Simulation summary

DFT (r2SCAN) run on Te2GeO6 (space group P21/c), (010) surface, 10.3 Å film finished: ionisation energy = 7.12 eV
GFN1-xTB (tight binding) run on Ga2Al4PAs5 (space group P3m1) finished: bulk modulus = 64 GPa
DFT (PBEsol) run on ZrO2 (space group Pca21) finished: enthalpy of formation = -3.55 eV atom⁻¹ [observed: ZrO2 (monoclinic, P21/c): formation enthalpy = -1101 kJ/mol]
HSE06@PBE run on HfSi2N4 (space group I-42d, #122) finished: theoretical energy gap = 4.28 eV